First-principles data

| compound | symmetry | system | method | remark | result |
|---|---|---|---|---|---|
| 1T-NbS2 | P-3m1 | Bi substituting for S, 1 in 18 | rVV10 | - | density of states N(E) averaged over approximately EF ± 0.4 eV 0.504 states/eV per atom |
| NbNi4Al5 | P4/mmm | neutral vacant niobium site, cell size N_atoms = 40 | r2SCAN | - | density of states N(E) averaged over approximately EF ± 0.4 eV 0.419 states/eV per atom |
| Y2IrPt3Al4 | P-4m2 | neutral vacant aluminum site (site 2 of 3), cell size N_atoms = 40 | PBEsol | - | density of states N(E) averaged over approximately EF ± 0.4 eV 0.538 states/eV per atom |
| CoAu2In2 | P3m1 | lithium-for-gold substitution (11-fold site), 1/12 substitution | r2SCAN | doubtful: the cells may be in different spin or electronic states, so their differences needn't come from the stated change | density of states N(E) averaged over approximately EF ± 0.4 eV 0.408 states/eV per atom; degree of spin polarisation around EF -34.46 %; net spin magnetic moment per cell 10.78 Bohr magnetons; largest local magnetic moment (spin contribution) 1.927 Bohr magnetons |